Computed values

| compound | case | functional | remark | result |
|---|---|---|---|---|
| V_O with 2 added H near the a-Al2O3/a-InGa3Zn2O8 interface | at a depth of 2.6 Å in amorphous InGa3Zn2O8 from interface 1 | HISS | one site in one model; the passivant doesn't stay bonded at the defect; includes a wider rearrangement of the stack; an unsure charge correction; its depth differs with its charge; the same calculation in HSE06 missed its lab check | transition level above valence band of amorphous InGa3Zn2O8 (+4/+2) 2.70 eV |
| missing O atom near the interface of amorphous HfO2 with amorphous InGa3Zn2O8 | layer: amorphous InGa3Zn2O8, distance from interface 1: 1.4 Å, bonded atoms: 2 Ga + 1 Hf | r2SCAN | one site in one model; one charge is only metastable; the glass itself may hold the carrier; includes a wider rearrangement of the stack; not converged with the cell's size; a lower structure may be missing; the same calculation in HSE06 missed its lab check | transition level above valence band of amorphous InGa3Zn2O8 (+2/0) 2.34 eV |